Calculated properties

orthorhombic nickel disilicide (No. 64) by LDA → calculated bandgap energy 0.00 eV